ZnSrGe (space group #187) by r2SCAN meta-GGA -> density of states at the Fermi level 0.34 per eV per atom